Computed values

[vdW-DF] rhombohedral Ba₆Ni₅O₁₅ [R32], Co(Ni) (site 3 of 3), 1 in 5: calculated widest gap near the Fermi level = 0.687 eV, calculated gap between filled and empty levels = 0.000 eV
[HSE06] Ba5P4 [Cmce]: calculated widest gap near the Fermi level = 1.599 eV, calculated gap between filled and empty levels = 1.599 eV
[HSE06] monoclinic AuAsO₃ [C2/m]: calculated widest gap near the Fermi level = 0.339 eV, calculated gap between filled and empty levels = 0.339 eV
[r2SCAN+D3(BJ)-ATM] fergusonite LuNbO₄ [C2/c], Se(O) (3-fold site), 1 in 16: calculated widest gap near the Fermi level = 2.512 eV, calculated gap between filled and empty levels = 2.512 eV